We ran scalar-relativistic ωB97M-V on a single gas-phase pair of neutral N and Al atoms (lowest electronic state found, relative to the separate atoms) (remark: not checked against measurements) and found that its interaction energy (0.3 Å apart) is 980.2 eV, its interaction energy (0.35 Å apart) is 679.8 eV, its interaction energy (0.4 Å apart) is 480.3 eV, its interaction energy (0.45 Å apart) is 345.8 eV, its interaction energy (0.5 Å apart) is 253.9 eV and its interaction energy (0.6 Å apart) is 144.9 eV.

We ran scalar-relativistic LDA on a single gas-phase pair of neutral Cd and Hg atoms (lowest electronic state found, relative to the separate atoms) (remark: not checked against measurements) and found that its interaction energy (0.9 Å apart) is 499.0 eV, its interaction energy (1 Å apart) is 319.3 eV, its interaction energy (1.1 Å apart) is 207.3 eV, its interaction energy (1.2 Å apart) is 136.5 eV, its interaction energy (1.3 Å apart) is 90.68 eV and its interaction energy (1.4 Å apart) is 59.99 eV.

When a single gas-phase pair of neutral Mo and Ir atoms (lowest electronic state found, relative to the separate atoms) is calculated with scalar-relativistic LDA (remark: not checked against measurements), the interaction energy (0.8 Å apart) is 657.3 eV, the interaction energy (0.9 Å apart) is 387.1 eV and the interaction energy (1 Å apart) is 230.2 eV.

We ran scalar-relativistic MP2 on a single gas-phase pair of neutral He and Se atoms (lowest electronic state found, relative to the separate atoms) (remark: not checked against measurements) and found that its interaction energy (0.07 Å apart) is 8232.3 eV, its interaction energy (0.1 Å apart) is 4822.7 eV, its interaction energy (0.125 Å apart) is 3360.3 eV, its interaction energy (0.15 Å apart) is 2442.7 eV, its interaction energy (0.2 Å apart) is 1394.4 eV and its interaction energy (0.25 Å apart) is 860.8 eV.